Simulation summary

Within GGA-PBEsol, an individual aluminum atom adsorbed on the (0001) surface of titanium under an equibiaxial compressive strain of 3% (remark: probably depends on the cell's size; the program warned about an electronic state; the clean slab's structure differs between functionals) is found to have a distance to the nearest Ti atom (at the easiest hop's saddle) of 2.60 Å, a height above the clean surface's outermost atom (at the easiest hop's saddle) of 1.63 Å and a magnitude of its Hirshfeld spin moment (at the easiest hop's saddle) of 0.00 μB.